First-principles data

With PBEsol ΔSCF on r2SCAN+rVV10 geometries, we obtain for an O atom (bonded to H and O) of intact adsorbed H2O2 on clean Rh(111) (coverage 1.01 per nm²) (remark: not checked against measurements; at best metastable, as a reacted form is lower) an O 1s core-level shift relative to O bonded to H and O in gas-phase H₂O₂ (adsorbate-free surface's work function added) of -4.06 eV.
Calculations on an O atom (bonded to 3 Hf at 1.99 to 2.15 Å; 2.6 Å from the defect's centre; 4.1 Å into the monoclinic HfO2(010) from the electrode's outer plane) at interstitial N (2.1 Å into the monoclinic HfO2(010) from the electrode's outer plane) in a stack of TiN(001)/m-HfO₂(010)/TiN(001) stack with PBEsol ΔSCF on r2SCAN geometries (remark: atoms' shifts narrowly missed their lab check; one small model of the interface; the stack has a lower, rebuilt form; includes a wider rearrangement of the stack; atoms move off their sites) yield an O 1s chemical shift relative to the same atom in the absence of the defect of -0.93 eV, an O 1s core-level shift in the initial-state approximation, with respect to the same atom in the absence of the defect of -1.25 eV and a final-state component of the O 1s CLS vs. the same atom in the defect-free cell of 0.32 eV.
With HSE06 ΔSCF on r2SCAN geometries, we obtain for an O atom (neighbours Ga at 1.79 Å (which has 4 O), Ga at 1.81 Å (5 O); 2.86 Å from the defect) at an O vacancy holding one H (charge -1; as H on metal; the missing O was bonded to 3 Ga; nearest metals Ga at 1.5 Å, Ga at 1.7 Å, Ga at 2.1 Å, Ga at 3.2 Å and Ga at 3.4 Å) in amorphous GaZnO_x (Ga/Zn = 5/1) (remark: not checked against measurements; a learned potential made the glass; metals trap two of the electrons, and in HSE06 such forms are almost never as stable as charge +1; without the cell's charged background, about 0.2 eV higher per unit of positive charge) an O 1s chemical shift in binding energy, referenced to the average of all O sites in the defect-free film of -1.11 eV.
Calculations on an O atom (bonded to 1 Ga at 1.89 Å, 1 Zn at 1.93 Å and 1 W at 1.97 Å; bonded to the added W; 1.9 Å into the amorphous InGa3Zn2O8 from the interface) at W on Ga's site with added H (charge +3; spin moment 1 μB; 2.7 Å into the amorphous InGa3Zn2O8 from the interface) in a stack of Al₂O₃ on InGa₃Zn₂O₈ (both amorphous) with PBEsol ΔSCF on HSE06 geometries (remark: atoms' shifts narrowly missed their lab check; one small model of the interface; the mean of any spin-split line; includes a wider rearrangement of the stack; a lower structure may be missing) yield an O 1s chemical shift relative to the same atom in the absence of the defect of 0.75 eV.